Simulation summary

CoTa2O7 in C2/c by r2SCAN+U+rVV10 => enthalpy of formation -2.40 eV atom⁻¹
Sr7Nb5O18 in P21/c by PBEsol => enthalpy of formation -2.93 eV atom⁻¹